Calculations on neutral Al on the Cu site in V₂CuAl (space group No. 123) (32-atom cell, μ_i = μ_i(pure element)) with HSE06 (remark: doubtful: it includes the strain energy of another functional's geometry) yield a defect formation energy of -0.95 eV.

With HSE06, we obtain for neutral Mg on the Sn site in MgIn₂SnO₆ (space group No. 146) (40-atom cell, μ_i = μ_i(pure element)) (remark: doubtful: it includes the strain energy of another functional's geometry) a defect formation energy of 3.34 eV.

With PBEsol, we obtain for a neutral In vacancy defect (site 3 of 6) in In₂NP (space group No. 8) (36-atom cell, μ_i = μ_i(pure element)) a defect formation energy of 4.20 eV.

With PBEsol, we obtain for a neutral Si vacancy defect (next to 2 Ni, 2 Pt and 6 Ti) in Ti₃Pt₂NiSi₃ (space group No. 44) (36-atom cell, μ_i = μ_i(pure element)) a defect formation energy of 4.68 eV.